DFT (r2SCAN) gives an O atom (bonded to 1 In and 2 Ga; 1.95 Å from the defect) at interstitial H (charge -1; as a hydroxyl; nearest metals Zn at 2.4 Å, Zn at 2.5 Å, Ga at 2.5 Å, Ga at 2.5 Å and In at 2.8 Å) in amorphous-phase InGaZnO₄ (remark: not checked against measurements; a learned potential made the glass; metals trap two of the electrons, and in HSE06 such forms are almost never as stable as charge +1; without the cell's charged background, about 0.2 eV higher per unit of positive charge; with the core hole its sign may differ) an initial-state oxygen 1s core-electron binding energy minus its mean value in the film without defects of 0.26 eV and an initial-state oxygen 1s core-electron binding energy minus that of the same atom without the defect of 0.13 eV.